Within rev-vdW-DF2, Si2Cl6 adsorbed on Si-terminated CoSi2(111) precovered with 2.0 Co(Cp) per nm² (supercell area of 1.49 nm²) is found to have a longest Cl-Si bond length in the adsorbate of 2.06 Å and a d_Si–Si of the adsorbed species of 2.34 Å.
SiCl$_{3}$I adspecies on the Si termination of tetragonal MoSi$_{2}$(112) was studied in rev-vdW-DF2, where its longest Cl-Si bond length in the adsorbate equals 2.05 Å and its d_Si–I of the adsorbed species equals 2.44 Å.
Within rev-vdW-DF2, SiCl$_{4}$(ads) on Si-terminated TiSi$_{2}$(111), C54 phase is found to have a longest Cl-Si bond length in the adsorbate of 2.04 Å.
SiCl4 adsorbed on Si-terminated NiSi2(111) precovered with 2.6 Me-amd per nm² (1.54 nm² cell, Me-amd: N,N'-dimethylacetamidinate) was studied in rev-vdW-DF2, where its longest Cl-Si bond length in the adsorbate equals 2.07 Å.